## Ge3Sn11 [R3m]
rev-vdW-DF2 results
mean atomic volume: 34 Å^3/atom